First-principles data

rev-vdW-DF2//r2SCAN+rVV10 predicts that the reaction W(CO)6 → W(CO)5* + CO* at a full inhibitor layer of aniline (bound by aniline → C6H6N* + ½ H2; 2.7 per nm²), less one molecule per cell, on W(110) (clean surface) (1.48 nm² surface unit cell) (remark: not checked against measurements; from a constrained structure, not a true saddle; the top may be a constrained point on the way into the layer) has a ΔE‡ relative to the separated reactants of -0.42 eV and a shift of the transition-state energy by the inhibitor, inhibited less uninhibited surface, each at its best site of 4.20 eV. optB88-vdW//r2SCAN+rVV10 gives the reaction N-H* + Ru(tmm)(CO)3 → N-Ru(CO)3(tmm·H)* (Ru(tmm)(CO)3 = tricarbonyl(trimethylenemethane)ruthenium) at a full inhibitor layer of 1,2-ethanedithiol (bound by ethanedithiol + NH2* → C2H5S2* + NH3; 3.4 per nm²) on amorphous Si3N4 surface with 4.3 NH2 nm⁻² and 4.3 NH nm⁻² (1.16 nm² surface unit cell) (remark: not checked against measurements; from a constrained structure, not a true saddle; its edge-sharing tetrahedra may be unusually reactive; one patch of a glass that a learned potential made; the reference layer relaxed to a lower form; the slab has a lower form; the true top may be higher) a ΔE‡ relative to the separated reactants of 1.56 eV and a shift of the transition-state energy by the inhibitor, inhibited less uninhibited surface, each at its best site of 1.43 eV. rev-vdW-DF2//r2SCAN+rVV10 predicts that the reaction [C6H6N]H* + Ru(EtCp)2 → [C6H6N]Ru(EtCp)* + EtCpH (Ru(EtCp)2 = bis(ethylcyclopentadienyl)ruthenium) at a full inhibitor layer of aniline (bound by aniline → aniline*; 3.3 per nm²) on amorphous HfO2 with 6.7 F per nm² (1.19 nm² cell) (remark: not checked against measurements; a higher saddle may lie on the way; a spectator ligand has slipped on or left its metal; one patch of a glass that a learned potential made; the slab has a lower form) has a ΔE‡ relative to the separated reactants of 3.57 eV and an Ea from the adsorbed state of 4.32 eV. rev-vdW-DF2//r2SCAN+rVV10 predicts that the reaction Hf(MeCp)2Me2 → C14H19Hf* + H* (by C-H scission; Hf(MeCp)2Me2 = dimethylbis(methylcyclopentadienyl)hafnium) at a full inhibitor layer of aniline (bound by aniline → C6H6N* + ½ H2; 1.9 per nm²), less one molecule per cell, on Ru(0001) (clean surface) (1.57 nm² surface unit cell) (remark: not checked against measurements) has a ΔE‡ relative to the separated reactants of -1.21 eV, a shift of the transition-state energy by the inhibitor, inhibited less uninhibited surface, each at its best site of 0.89 eV and a final-state energy with products adsorbed, relative to reactants at infinite separation of -1.44 eV.